Crystal	Space group	Theory	Volume [Å³/atom]
MgAg5	P-62m	DFT (r2SCAN)	17
TiMo$_{6}$	R-3m, No. 166	PET-OMat-S (machine-learned potential)	16